First-principles data

Formula & Space group & Method & Remark & Highest phonon wavenumber at q = 0 (without LO–TO splitting) [cm⁻¹] \\
\hline
MoGeSi & I4mm & GGA-PBE & without LO-TO splitting & 348 \\
ZrTiGe$_{2}$Si$_{2}$ & F222 & PET-OMAD-S (machine-learned potential) & without LO-TO splitting & 380 \\
MnFe2 & Fmmm & MEAM (force field) & without LO-TO splitting & 247 \\
PbSiCS & R3m & PET-MAD-S 1.6+D3(BJ) (machine-learned potential) & without LO-TO splitting & 974 \\